Calculations on the (10-11) surface of Nb19Ge5 (P-3) with r²SCAN yield a surface energy per unit area of 2.30 J m⁻².
With r2SCAN+rVV10, we obtain for a (10-10) slab of OSn (R3) a surface energy per unit area of 0.56 J m⁻².
Calculations on the (11-21) surface of Cu6ZnGe2 (P-62m) with r²SCAN yield a surface energy per unit area of 0.83 J m⁻².
With r²SCAN, we obtain for the (331) surface of Tl2SnCl6 (Fm-3m) a surface energy per unit area of 0.09 J m⁻².
With r²SCAN, we obtain for a (100) slab of Fe4N (I4/mmm) a surface energy per unit area of 1.84 J m⁻².
Calculations on a (100) slab of AsRuTe (P21/c) with r2SCAN+rVV10 yield a surface energy per unit area of 0.94 J m⁻².
With r2SCAN+rVV10, we obtain for a (010) slab of Ge2Li3Sn (Cmmm) a surface energy per unit area of 0.63 J m⁻².
With r2SCAN+rVV10, we obtain for the (001) surface of CoTe3 (Pnnm) (no spin) a surface energy per unit area of 0.52 J m⁻².
With r²SCAN, we obtain for a (110) slab of cubic B12Sc a surface energy per unit area of 2.62 J m⁻².
With r²SCAN, we obtain for a (110) slab of ErRu2Ta (Fm-3m) a surface energy per unit area of 2.07 J m⁻².
With r²SCAN, we obtain for a (110) slab of antifluorite GeMg2 (Fm-3m) a surface energy per unit area of 0.84 J m⁻².
Calculations on the (112) surface of CuInGe2N4 (I-4) with r2SCAN+rVV10 yield a surface energy per unit area of 2.17 J m⁻².
With r²SCAN, we obtain for a (20-21) slab of B4MoRu (P-6m2) a surface energy per unit area of 2.80 J m⁻².
Calculations on a (311) slab of ErNbRu2 (Fm-3m) with r²SCAN yield a surface energy per unit area of 2.31 J m⁻².
With r²SCAN, we obtain for the (102) surface of InAl3P4 (I-42m) a surface energy per unit area of 0.95 J m⁻².
Calculations on a (22-1) slab of As2Ba4Pd (Cc) with r2SCAN+rVV10 yield a surface energy per unit area of 0.65 J m⁻².